compound & space group & system & theory & remark & result & lab value \\
\hline
Ru on InAlAs2(001) & - & - & r2SCAN with HSE06 band edges & this method failed a lab check: a barrier's change between two contacts on one III–V crystal; this method failed a lab check: a barrier's change between two nitrides or other such compounds on Si or Ge & n-type SBH 0.62 eV; p-type SBH 0.74 eV & - \\
rhombohedral AlF3 (01-12) on a cubic TiC (100) substrate & - & - & r2SCAN+rVV10 & an idealized interface; this method failed its lab check & inverse interfacial capacitance density including ionic relaxation 3.2 m²/F; static EOT adder with relaxed ions 1.1 Å & - \\
hexagonal Ti3SiC2 (0001) on a tetragonal Pr2O2Te (103) substrate & - & - & r2SCAN+rVV10 & - & shortest nearest-neighbor distance across the interface 2.04 Å; dipole-induced potential shift at the interface 2.41 eV & - \\
crystalline Mo3Os/a-HfO2 interface & - & - & r2SCAN with HSE06 band edges & a learned potential made the glass; doubtful & p-type SBH 3.815 eV & - \\
tetragonal SnO (001)/hexagonal GaN (11-20) junction & - & - & r2SCAN+rVV10 with HSE06 band edges & - & VBO (SnO relative to GaN) 1.18 eV; CBO (SnO relative to GaN) -1.78 eV & - \\
SrVO3 (110) with an Au (001) overlayer & - & - & r2SCAN+rVV10 & - & interfacial work of separation 0.82 J/m2; min(W_sep, 2γ_metal) 0.82 J/m2; wetting angle θ 114 deg; interface spacing 2.14 Å & - \\
cubic BN (110) on a tetragonal BaMoO4 (112) substrate & - & - & r2SCAN+rVV10 & - & interfacial work of separation 0.98 J/m2; shortest nearest-neighbor distance across the interface 1.47 Å; dipole-induced potential shift at the interface 1.55 eV & - \\
KSbO3/Ba0.5Pb0.5Hf0.25Ti0.75O3 on SrTiO3(001) & - & - & a dielectric-dependent hybrid + spin-orbit coupling & this method failed a lab check: barrier for electrons & CBO (Ba0.5Pb0.5Hf0.25Ti0.75O3 relative to KSbO3) 2.362 eV & - \\
Pnma YAlO3(001) on Fm-3m Rh(110) & - & - & r2SCAN+rVV10 & this method missed its lab check & bulk-crystal DC dielectric constant of the film material in the thickness direction 17.1; bulk ε_∞ of the film material along the surface normal 3.94 & - \\
I4/mmm Cs2HgO2(101) on Cc Ga2Se3(010) & - & - & r2SCAN+rVV10 with HSE06 band edges & - & VBO (Cs2HgO2 relative to Ga2Se3) -0.09 eV; CBO (Cs2HgO2 relative to Ga2Se3) 1.27 eV & - \\
orthorhombic YAlO3 (001) on a cubic Mo (110) substrate & - & - & r2SCAN+rVV10 & an idealized interface; this method failed its lab check & inverse interfacial capacitance density including ionic relaxation -0.5 m²/F; static EOT adder with relaxed ions -0.2 Å & - \\
NbOs/a-SiO2 interface & - & - & r2SCAN with HSE06 band edges & a learned potential made the glass; doubtful & p-type SBH 5.465 eV & - \\
lead sulfide & Fm-3m & - & r2SCAN+rVV10 & - & theoretical band gap E_g with spin–orbit coupling (SOC) 0.22 eV & band gap = 0.42 eV (NaCl type) \\
tetragonal BaMoO4 (001) on a tetragonal Cu2WS4 (001) substrate & - & - & r2SCAN+rVV10 & - & interfacial work of separation 0.37 J/m2; shortest nearest-neighbor distance across the interface 3.04 Å; dipole-induced potential shift at the interface 0.28 eV & - \\
orthorhombic ZrSi2 (001) on tetragonal Si3Ge (112) [diamond structure (110)] & - & - & r2SCAN+rVV10 with HSE06 band edges & this method failed a lab check: a barrier's change between two metals on one substrate & n-type SBH 0.32 eV; p-type SBH 0.50 eV & - \\
VSi3/a-HfO2 interface & - & - & r2SCAN with HSE06 band edges & a learned potential made the glass; doubtful & p-type SBH 3.86 eV & - \\
O_i at the C54-TiSi2(010)/Si(001) interface & - & 0.67×10¹⁴ per cm² & r2SCAN & the contact is strongly strained; an idealized interface; this method failed its lab check & solute segregation energy ΔE_seg referenced to a bulk-like site in Si -0.73 eV; E_interface − E_bulk(C54-TiSi2) of the dopant -1.92 eV & - \\
rhombohedral Ni3Se2 (10-11) on a cubic CdTe (100) substrate & - & - & r2SCAN+rVV10 & - & shortest nearest-neighbor distance across the interface 2.59 Å; dipole-induced potential shift at the interface 0.02 eV & - \\
tetragonal AgInS2 (110)/tetragonal AgAlSe2 (110) junction, lattice match 3 & - & - & HSE06 & this method missed its lab check & VBO (AgInS2 relative to AgAlSe2) -0.20 eV; CBO (AgInS2 relative to AgAlSe2) -1.05 eV & - \\
Se_Ge or Se_Si at the SiO2/Si0.5Ge0.5(001) interface & - & 1.62×10¹⁴ per cm² & r2SCAN & another sort of site lies lower; energies inside the oxide are probably several eV too high; a lone dopant may differ; an idealized interface; this method failed its lab check & energy at the Si site in the second atomic layer of Si0.5Ge0.5 relative to the main interface site 0.00 eV; energy on the Si site in the first atomic layer of Si0.5Ge0.5 relative to the main interface site 2.78 eV; E(X_O, interface) − E(X, main interface site) -1.53 eV; site energy when replacing silicon in the interior of SiO2, with the main interface site taken as zero 7.67 eV; site energy when replacing oxygen in the interior of SiO2, with the main interface site taken as zero -1.32 eV & - \\
hexagonal Hf (10-11) on a monoclinic As2Se3 (010) substrate & - & - & r2SCAN+rVV10 & this method failed a lab check: work of separation & interfacial work of separation 3.22 J/m2 & - \\
InGaAs2 (110)/K interface & - & - & r2SCAN with HSE06 band edges & this method failed a lab check: a barrier's change between two contacts on one III–V crystal; this method failed a lab check: a barrier's change between two nitrides or other such compounds on Si or Ge & n-type SBH -0.30 eV; p-type SBH 0.82 eV & - \\
AlGaN2 (0001)/Li interface & - & - & r2SCAN & - & interfacial energy 0.21 J/m2 & - \\
MoSi2 on Si(001), with segregated Sc & - & - & r2SCAN & - & interfacial energy 1.40 J/m2 & - \\
cubic YPt3 (110) on tetragonal AlGaAs2 (100) [zincblende (110)] & - & - & r2SCAN+rVV10 with HSE06 band edges & this method failed a lab check: a barrier's change between two metals on one substrate & n-type SBH 0.94 eV; p-type SBH 0.81 eV & - \\
ZnS (001)/TaB interface & - & - & r2SCAN & - & interfacial energy 1.77 J/m2 & - \\
Y (10-10)–ML phosphorene interface & - & - & r2SCAN+rVV10 with HSE06 band edges & the sheet didn't stay whole; this method failed a lab check: a barrier's change between two contacts, against spectra & n-type SBH 0.898 eV; p-type SBH 0.619 eV & - \\
orthorhombic Sb2S3 (100) on a tetragonal Ba4As2O (001) substrate & - & - & r2SCAN+rVV10 & - & interfacial work of separation 0.81 J/m2; shortest nearest-neighbor distance across the interface 2.57 Å; dipole-induced potential shift at the interface 1.25 eV & - \\
P21/m ZrSe3(001) on Fm-3m SrSe(100) & - & - & r2SCAN+rVV10 with HSE06 band edges & - & VBO (ZrSe3 relative to SrSe) -0.43 eV; CBO (ZrSe3 relative to SrSe) -2.42 eV & - \\
In2AsP (110)/Rh interface & - & - & r2SCAN & - & interfacial energy -0.55 J/m2 & - \\
interfacial Sc_Ti in Ti5Si3(10-11)/Si(001) & - & 0.56×10¹⁴ per cm² & r2SCAN & the contact is strongly strained; an idealized interface; this method failed its lab check & interface segregation energy with respect to a bulk-like site in Ti5Si3 -0.76 eV & - \\
rhombohedral GeSb2Te4 (0001)/orthorhombic SrV2O6 (100) junction & - & - & r2SCAN+rVV10 with HSE06 band edges & - & VBO (GeSb2Te4 relative to SrV2O6) 3.77 eV & - \\